First-principles data

| formula | system | theory | remark | forward barrier on the proposed reaction coordinate, measured from the adsorbed reactant [eV] |
|---|---|---|---|---|
| reaction Sc(MeCp)3* → Sc(MeCp)2* + (MeCp)* on Al/Sc-terminated Al3Sc(111) precovered with 6.9 H per nm² | supercell area of 2.03 nm² | optB88-vdW//rev-vdW-DF2 | the same calculation in rev-vdW-DF2 missed its lab check on clean surfaces' barriers; the surface itself rearranges; the barrier may be too high, as the path starts above the reactants' lowest state; the search may have missed a lower arrangement of the layer; no saddle was found on the path | 0.44 |